orthorhombic In2Te (Cmcm), +1% (100) biaxial strain by r2SCAN meta-GGA -> density of states within about 0.2 eV of the Fermi energy 0.347 states/eV per atom, E(ε) − E(0) 1.050 meV atom⁻¹, mean in-plane stress σ∥ (positive = tensile) 0.533 GPa
orthorhombic CdSnSTe (Pmm2) by MS0 -> density of states within about 0.2 eV of the Fermi energy 0.061 states/eV per atom
B2 VRu by LAK -> density of states within about 0.2 eV of the Fermi energy 1.546 states/eV per atom, avg. Fermi velocity vF 3.075 10⁵ m/s
LaRu2GeP (I4mm), -1% biaxial strain in the (001) plane by HSE06 hybrid DFT -> density of states within about 0.2 eV of the Fermi energy 0.345 states/eV per atom, E(ε) − E(0) 3.845 meV atom⁻¹, mean in-plane stress σ∥ (positive = tensile) -3.387 GPa
hexagonal Sc3Co (P63/mmc) by HSE06 hybrid DFT (remark: doubtful: it relaxed to a cell whose proportions differ from the given one's by over 8%) -> density of states within about 0.2 eV of the Fermi energy 0.629 states/eV per atom
tetragonal LaRh2SiAs (I4mm) by DFT (PBEsol) -> density of states within about 0.2 eV of the Fermi energy 0.560 states/eV per atom, polycrystalline shear modulus in the Voigt-Reuss-Hill approximation 79.24 GPa, Young's modulus (Voigt–Reuss–Hill average) 200.6 GPa, elastic tensor component C11 237.7 GPa, elastic tensor component C12 93.02 GPa, elastic tensor component C13 104.2 GPa
rhombohedral WNi4 (R-3m) by DFT (PBEsol) (remark: doubtful) -> density of states within about 0.2 eV of the Fermi energy 1.589 states/eV per atom
rutile VO2 (P42/mnm), at p = 10 GPa by r2SCAN meta-GGA -> density of states within about 0.2 eV of the Fermi energy 0.421 states/eV per atom, spin polarization near the Fermi level 100 %, largest on-site spin moment 0.936 μB